## In2SnSi3O11 (space group P1)
HSE06+D3(BJ) results
computed direct band gap: 4.045 eV

## diiron silicide (space group P-3m1), +1.6% axial strain in the [0001] direction
PBEsol results
lattice parameter along the a axis: 3.871 angstrom
lattice parameter c: 4.854 angstrom
theoretical density: 7.371 g cm⁻³
average distance from each atom to its closest neighbor: 2.359 angstrom
d_min(Fe–first shell): 2.340 angstrom
longest Fe–X distance (X = first-shell neighbor): 2.442 angstrom
lab value: unstrained Fe2Si (hexagonal, P-3m1): a = 4.05, c = 5.09 Å; unstrained Fe2Si (phase not stated): density = 7 g/cm³